Calculated properties

With r2SCAN meta-GGA, we obtain for a dilute Ca solute in Ti2CN (P4/mmm) a heat of solution of Ca of 0.87 eV, a heat of solution of Ca at saturation of 1.59 eV and a change of volume by one atom of Ca of 7.6 Å³.
With r2SCAN meta-GGA, we obtain for a dilute Ca solute in Zr4AlC3 (P63/mmc) a heat of solution of Ca of 0.92 eV, a heat of solution of Ca at saturation of 0.96 eV and a change of volume by one atom of Ca of 5.9 Å³.
Calculations on Ca at infinite dilution in Hf₅N₅Sc (C2/m, #12) with r2SCAN meta-GGA yield a heat of solution of Ca of 0.47 eV, a heat of solution of Ca at saturation of 0.50 eV and a change of volume by one atom of Ca of 4.6 Å³.